Simulation summary

When tetragonal CaPd4P2(211) in No. 136 is calculated with r²SCAN, the work function is 4.31 eV.